Relaxed structures from a DFT study of Mn substituting for Al at the Σ11 (113)[1-10] symmetric tilt grain boundary in L12 Al3Sc

They can include metastable forms and reference structures, such as a clean host or a free molecule. Learned potentials proposed many of the starting structures, and made any amorphous part.

A slab (Al131MnSc44, net moment 3.5 μB), relaxed in r2SCAN with the first 24 atoms held:
176
Lattice="11.5587 0 0 -2.8897 9.5839 0 0 0 39.16" pbc="T T F"
Sc -1.445 7.403 18.724
Sc 4.334 7.403 18.724
Al -0.007 2.579 18.839
Al 2.896 2.579 18.839
Al 5.773 2.579 18.839
Al 8.675 2.579 18.839
Al 1.444 7.412 18.81
Al 7.224 7.412 18.81
Al 4.334 4.71 20.189
Al 10.114 4.71 20.189
Sc 1.444 4.84 20.193
Sc 7.224 4.84 20.193
Al 0.034 9.574 20.193
Al 2.855 9.574 20.193
Al 5.814 9.574 20.193
Al 8.635 9.574 20.193
Al -0.008 2.581 21.546
Al 2.897 2.581 21.546
Al 5.772 2.581 21.546
Al 8.677 2.581 21.546
Al 1.444 7.412 21.581
Al 7.224 7.412 21.581
Sc -1.445 7.401 21.663
Sc 4.334 7.401 21.663
Sc 1.445 4.729 6.495
Sc 7.225 4.729 6.495
Al -1.444 4.984 6.549
Al 4.336 4.984 6.549
Al 0.082 9.556 6.59
Al 2.809 9.557 6.589
Al 5.861 9.556 6.59
Al 8.588 9.557 6.589
Al 1.445 2.105 7.558
Al 7.224 2.105 7.559
Al 0.026 6.992 7.622
Al 2.865 6.992 7.621
Al 5.805 6.992 7.622
Al 8.644 6.992 7.621
Sc 4.335 2.245 7.658
Sc 10.114 2.245 7.658
Al -0.001 4.364 8.935
Al 2.891 4.365 8.937
Al 5.779 4.364 8.935
Al 8.67 4.365 8.937
Sc -1.444 9.122 8.987
Sc 4.335 9.122 8.987
Al 1.445 9.155 8.991
Al 7.225 9.155 8.991
Al 0.013 1.759 10.15
Al 2.878 1.759 10.149
Al 5.792 1.759 10.15
Al 8.657 1.759 10.149
Al -1.444 6.513 10.122
Al 4.335 6.513 10.122
Sc 1.445 6.52 10.216
Sc 7.225 6.52 10.216
Al 1.445 3.928 11.432
Sc 4.335 3.929 11.419
Al 7.225 3.928 11.432
Sc 10.114 3.929 11.419
Al -0.005 8.706 11.428
Al 2.897 8.706 11.428
Al 5.774 8.706 11.428
Al 8.676 8.706 11.428
Sc 1.445 1.319 12.644
Al 4.335 1.313 12.64
Sc 7.224 1.319 12.644
Al 10.114 1.313 12.64
Al -0.005 6.099 12.665
Al 2.896 6.099 12.665
Al 5.774 6.099 12.665
Al 8.675 6.099 12.665
Al -0.004 3.492 13.893
Al 2.894 3.491 13.893
Al 5.776 3.492 13.893
Al 8.673 3.491 13.893
Al -1.445 8.284 13.895
Sc 1.445 8.288 13.885
Al 4.334 8.284 13.895
Sc 7.224 8.288 13.885
Al 0.002 0.883 15.119
Al 2.887 0.883 15.119
Al 5.781 0.883 15.119
Al 8.666 0.883 15.119
Al 1.445 5.67 15.14
Al 7.224 5.67 15.14
Sc -1.444 5.663 15.162
Sc 4.335 5.663 15.162
Al 0.002 7.85 16.342
Al 2.887 7.85 16.342
Al 5.781 7.85 16.343
Al 8.666 7.85 16.342
Sc 1.445 3.053 16.358
Al 4.335 3.052 16.385
Sc 7.224 3.052 16.358
Al 10.114 3.052 16.385
Sc 4.334 0.419 17.575
Sc 10.113 0.419 17.575
Al 1.445 0.47 17.633
Al 7.224 0.47 17.634
Al 0.009 5.196 17.64
Al 2.88 5.197 17.641
Al 5.789 5.196 17.64
Al 8.659 5.197 17.64
Al 0.01 5.197 22.746
Al 2.879 5.197 22.746
Al 5.789 5.196 22.746
Al 8.659 5.197 22.745
Sc 4.334 0.42 22.805
Sc 10.114 0.419 22.806
Al 1.445 0.47 22.754
Al 7.224 0.47 22.754
Sc 1.445 3.052 24.023
Al 4.334 3.052 24.009
Sc 7.224 3.051 24.02
Al 10.114 3.052 24.008
Al 0.002 7.855 24.05
Al 2.885 7.855 24.049
Al 5.779 7.855 24.048
Al 8.669 7.854 24.048
Sc -1.443 5.667 25.232
Al 1.445 5.673 25.235
Sc 4.333 5.67 25.231
Al 7.224 5.672 25.222
Al 0.005 0.88 25.264
Al 2.887 0.882 25.263
Al 5.781 0.882 25.262
Al 8.665 0.88 25.263
Al 0.006 3.492 26.495
Al 2.886 3.494 26.495
Al 5.782 3.491 26.492
Al 8.665 3.489 26.491
Al -1.444 8.28 26.522
Sc 1.445 8.294 26.512
Al 4.334 8.279 26.524
Sc 7.224 8.287 26.502
Sc 1.446 1.319 27.74
Al 4.333 1.322 27.721
Sc 7.223 1.315 27.738
Al 10.114 1.314 27.726
Al 0.011 6.091 27.722
Al 2.878 6.089 27.724
Al 5.78 6.089 27.708
Al 8.67 6.09 27.704
Sc 10.112 3.913 28.941
Al 1.441 3.897 29.04
Sc 4.335 3.917 28.955
Al 7.227 3.88 29.03
Al 0.012 8.729 29.004
Al 2.875 8.733 29.009
Al 5.796 8.732 29.013
Al 8.653 8.729 29.011
Sc 7.227 6.469 30.124
Al -0.025 1.715 30.244
Al 8.696 1.718 30.239
Al 2.884 1.76 30.223
Al 5.778 1.764 30.219
Al -1.451 6.539 30.153
Sc 1.442 6.505 30.19
Al 4.341 6.551 30.159
Mn 7.226 9.087 31.383
Al -0.016 4.35 31.535
Sc -1.407 9.216 31.503
Sc 4.297 9.243 31.506
Al 2.902 4.372 31.553
Al 5.738 4.416 31.577
Al 8.707 4.394 31.556
Al 1.445 9.059 31.603
Al 8.658 7.044 32.513
Al 5.787 7.068 32.515
Al 1.447 2.353 32.615
Al 7.218 2.395 32.604
Al -0.14 6.901 32.566
Al 3.033 6.923 32.567
Sc 4.337 2.114 32.661
Sc 10.105 2.1 32.689

A slab (Al131MnSc44, net moment 3.8 μB), relaxed in r2SCAN with the first 24 atoms held:
176
Lattice="11.5587 0 0 -2.8897 9.5839 0 0 0 39.16" pbc="T T F"
Sc -1.445 7.403 18.724
Sc 4.334 7.403 18.724
Al -0.007 2.579 18.839
Al 2.896 2.579 18.839
Al 5.773 2.579 18.839
Al 8.675 2.579 18.839
Al 1.444 7.412 18.81
Al 7.224 7.412 18.81
Al 4.334 4.71 20.189
Al 10.114 4.71 20.189
Sc 1.444 4.84 20.193
Sc 7.224 4.84 20.193
Al 0.034 9.574 20.193
Al 2.855 9.574 20.193
Al 5.814 9.574 20.193
Al 8.635 9.574 20.193
Al -0.008 2.581 21.546
Al 2.897 2.581 21.546
Al 5.772 2.581 21.546
Al 8.677 2.581 21.546
Al 1.444 7.412 21.581
Al 7.224 7.412 21.581
Sc -1.445 7.401 21.663
Sc 4.334 7.401 21.663
Sc 1.446 4.728 6.496
Sc 7.226 4.728 6.496
Al -1.443 4.983 6.549
Al 4.336 4.983 6.549
Al 0.082 9.555 6.59
Al 2.81 9.557 6.589
Al 5.862 9.555 6.59
Al 8.589 9.557 6.589
Al 1.446 2.104 7.559
Al 7.225 2.104 7.559
Al 0.027 6.991 7.623
Al 2.866 6.991 7.622
Al 5.806 6.991 7.623
Al 8.645 6.991 7.622
Sc 4.336 2.244 7.658
Sc 10.115 2.244 7.658
Al 0 4.364 8.935
Al 2.891 4.364 8.937
Al 5.779 4.364 8.935
Al 8.671 4.364 8.937
Sc -1.444 9.121 8.987
Sc 4.336 9.121 8.987
Al 1.446 9.154 8.992
Al 7.225 9.154 8.992
Al 2.878 1.758 10.149
Al 8.658 1.758 10.149
Al -1.444 6.513 10.122
Al 4.335 6.513 10.122
Al 0.013 1.759 10.15
Al 5.792 1.759 10.15
Sc 1.446 6.519 10.216
Sc 7.225 6.519 10.216
Al 1.446 3.928 11.432
Sc 4.336 3.928 11.419
Al 7.225 3.928 11.432
Sc 10.115 3.928 11.419
Al -0.004 8.705 11.428
Al 2.897 8.705 11.428
Al 5.775 8.705 11.428
Al 8.676 8.705 11.428
Sc 1.446 1.318 12.644
Al 4.335 1.313 12.64
Sc 7.225 1.318 12.644
Al 10.115 1.313 12.64
Al -0.005 6.099 12.665
Al 2.897 6.099 12.665
Al 5.774 6.099 12.665
Al 8.676 6.099 12.665
Al -0.003 3.491 13.893
Al 2.894 3.491 13.893
Al 5.776 3.491 13.894
Al 8.674 3.491 13.893
Al -1.444 8.283 13.895
Sc 1.445 8.287 13.885
Al 4.335 8.283 13.895
Sc 7.224 8.287 13.885
Al 0.002 0.883 15.119
Al 2.887 0.882 15.119
Al 5.781 0.883 15.119
Al 8.667 0.882 15.119
Al 1.445 5.669 15.14
Al 7.225 5.669 15.141
Sc -1.444 5.663 15.162
Sc 4.335 5.663 15.162
Al 2.887 7.85 16.342
Al 0.002 7.85 16.343
Al 5.782 7.85 16.343
Al 8.666 7.85 16.342
Sc 1.445 3.052 16.357
Al 4.335 3.052 16.385
Sc 7.224 3.052 16.358
Al 10.114 3.052 16.385
Sc 4.334 0.418 17.575
Sc 10.113 0.418 17.575
Al 1.445 0.47 17.634
Al 7.224 0.47 17.634
Al 0.01 5.196 17.64
Al 2.88 5.196 17.641
Al 5.789 5.196 17.64
Al 8.659 5.196 17.641
Al 0.009 5.197 22.747
Al 2.88 5.197 22.745
Al 5.788 5.197 22.745
Al 8.659 5.197 22.746
Sc 4.334 0.42 22.808
Sc 10.114 0.419 22.805
Al 1.445 0.47 22.755
Al 7.225 0.47 22.754
Sc 1.446 3.052 24.02
Al 4.335 3.054 24.007
Sc 7.224 3.052 24.021
Al 10.114 3.051 24.008
Al 5.78 7.855 24.049
Al 8.668 7.855 24.05
Al 0.001 7.855 24.051
Al 2.889 7.854 24.051
Sc -1.444 5.667 25.232
Al 1.445 5.673 25.231
Sc 4.335 5.667 25.234
Al 7.226 5.674 25.224
Al 0.003 0.88 25.262
Al 2.886 0.879 25.266
Al 5.784 0.878 25.264
Al 8.665 0.879 25.262
Al 0.005 3.492 26.49
Al 2.882 3.494 26.489
Al 5.785 3.493 26.492
Al 8.663 3.492 26.491
Al -1.443 8.281 26.521
Sc 1.447 8.291 26.514
Al 4.334 8.281 26.518
Sc 7.223 8.288 26.511
Sc 1.444 1.322 27.743
Al 4.334 1.316 27.728
Sc 7.221 1.318 27.741
Al 10.111 1.319 27.714
Al 0.009 6.089 27.721
Al 2.886 6.092 27.725
Al 5.786 6.088 27.715
Al 8.667 6.086 27.71
Sc 4.327 3.908 28.927
Sc 10.112 3.905 28.936
Al 1.441 3.902 29.041
Al 0.006 8.729 29.001
Al 2.876 8.731 29.008
Al 5.782 8.731 28.997
Al 8.663 8.737 28.993
Al 7.213 3.905 29.062
Al -1.444 6.538 30.15
Sc 7.243 6.54 30.137
Al 8.664 1.748 30.214
Al -0.011 1.751 30.222
Al 2.887 1.757 30.229
Al 5.774 1.791 30.246
Sc 1.439 6.51 30.174
Al 4.352 6.515 30.173
Al -0.042 4.376 31.54
Al 2.937 4.364 31.54
Mn 5.745 4.392 31.521
Al 8.64 4.372 31.508
Sc -1.452 9.211 31.493
Sc 4.333 9.213 31.485
Al 1.443 9.074 31.577
Al 7.212 9.078 31.575
Al 5.698 6.921 32.546
Al 8.734 6.929 32.542
Al 1.417 2.363 32.6
Al 7.194 2.371 32.573
Al -0.099 6.938 32.559
Al 2.993 6.925 32.552
Sc 4.304 2.076 32.706
Sc 10.087 2.112 32.661
